Simulation summary

| formula | case | theory | zero-point correction to ΔE_r, non-interacting reactants to non-interacting products [eV] |
|---|---|---|---|
| Si(111), with one H on each top Si atom | etch step (*Si)3SiH + F2(g) → (*Si)3SiF + HF(g) (F2 replacing H), 1.15 nm² cell | r2SCAN+rVV10 | 0.05 |